Simulation summary

the gas-phase reaction SiF3(NEt2) → SiF3(NHEt) + C2H4 by PBE0-D3(BJ) (remark: not checked against measurements) -> Δ‡S (one step, 298 K, 1 bar) 6 J/(mol K)
the gas-phase protolysis GeH2F2 + HF → GeHF3 + H2 by ωB97X-D3(BJ) -> ΔS‡(298 K, 1 bar) relative to separated reactants on the singlet surface -128.4 J/(mol K), vibrational zero-point component of Δ‡H on the singlet PES referenced to the separated reactants -1.6 kJ mol⁻¹
homogeneous gas-phase protolytic reaction between GeHI₃ and HI producing GeI₄ and H₂ by ωB97X-D3(BJ) -> ΔS‡(298 K, 1 bar) relative to separated reactants on the singlet surface -139.4 J/(mol K), vibrational zero-point component of Δ‡H on the singlet PES referenced to the separated reactants -0.9 kJ mol⁻¹
vapor-phase conversion of GeCl₂(CH₃)₂ and Al(CH₃)₃ into GeCl(CH₃)₃ and Al(CH₃)₂Cl by exchange of ligands by ωB97X-D3(BJ) -> ΔS‡(298 K, 1 bar) relative to separated reactants on the singlet surface -194.7 J/(mol K), vibrational zero-point component of Δ‡H on the singlet PES referenced to the separated reactants 8.4 kJ mol⁻¹